Q: What does PET-OMat-S (machine-learned potential) give for Si2HfMo2N5 (R3m)?
A: The energy of formation is -0.51 eV per atom.